Computed values

MoGa2Si (space group C2/c) by DFT (r2SCAN) → E_f -0.18 eV/atom
SbO(PO4) (space group C2/c) by r2SCAN+rVV10 → E_f -1.99 eV/atom
Li3Te2 (space group P-1) by DFT (r2SCAN) → E_f -1.02 eV/atom
Mn3RuGaSb5 (space group P2_1/c) by r2SCAN+rVV10 → E_f -0.18 eV/atom
Sr3Y2Sb4 (space group P-3m1) by DFT (r2SCAN) → E_f -1.11 eV/atom
MnSbO4 (space group I4_1md) by DFT (r2SCAN) → E_f -1.78 eV/atom
rhodium orthovanadate (space group Pnc2) by SCAN → E_f -1.91 eV/atom
TiFeCoSi (space group F-43m) by DFT (r2SCAN) → E_f -0.57 eV/atom
L12 CrPt3 by DFT (r2SCAN) → E_f -0.34 eV/atom
PdRu2O4 (space group Pmn2_1) by DFT (r2SCAN) → E_f -0.79 eV/atom
ordered Co2Ge0.5Si0.5 (space group Pna2_1) by DFT-PBEsol → E_f -0.32 eV/atom
TaRh6Sb (space group P4/mmm) by DFT (r2SCAN) → E_f -0.46 eV/atom
magnesium monoxide by r2SCAN+U → E_f -3.05 eV/atom; vs experiment: formation enthalpy = -601.6 kJ/mol, or -3.118 eV/atom (298 K, microcrystal)
NiSi9 (space group R-3m) by DFT (r2SCAN) → E_f -0.09 eV/atom
TiWO4 (space group P2/c) by DFT (r2SCAN) → E_f -2.63 eV/atom
BaV2F12 (space group Fd-3) by hybrid DFT (HSE06) → E_f -3.07 eV/atom
titanium(IV) fluoride (space group P6_3/m) by r2SCAN+U+rVV10 → E_f -3.57 eV/atom; vs experiment: TiF4 (Pnma): formation enthalpy = -1650 kJ/mol (298 K)
Sc3NiC4 (space group Immm) by DFT (r2SCAN) → E_f -0.54 eV/atom
BiPtTiO6 (space group P2_12_12_1) by HSE06+D3 → E_f -1.52 eV/atom
Fe4Ru7PdSn4 (space group P-43m) by DFT (r2SCAN) → E_f -0.14 eV/atom
Ti4Ni2C (space group Fd-3m) by DFT (r2SCAN) → E_f -0.56 eV/atom
BaSn (space group Pm-3m) by DFT (r2SCAN) → E_f -0.62 eV/atom
Cu3TaO4 (space group C2/c) by DFT (r2SCAN) → E_f -1.61 eV/atom
ordered Mg0.6Zn0.4O (space group Cmcm) by DFT (r2SCAN) → E_f -2.40 eV/atom